DFT results

At the MACE-MPA-0 (machine-learned potential) level, Bi substituting for Pb (site 2 of 3) in Pb4SeTe3 in Pmmm (1 in 16) shows a substitution energy of 0.5 eV.